Computed values

RbCsBr<sub>2</sub> (#123) was studied in HSE06, where its calculated least direct gap equals 5.43 eV, its calculated band gap with spin-orbit coupling equals 5.23 eV and its calculated least direct gap with spin-orbit coupling equals 5.23 eV.

Within HSE06, AgCs<sub>2</sub>F<sub>6</sub> (#139) is found to have a calculated least direct gap of 2.00 eV.